1. In$_3$CoLu$_2$ in P6$_3$/mmc, FM state: LDA net magnetic moment μ 0.00 μB per atom
2. AlGaMn$_4$B$_4$ in Cmmm: WC net magnetic moment μ 0.11 μB per atom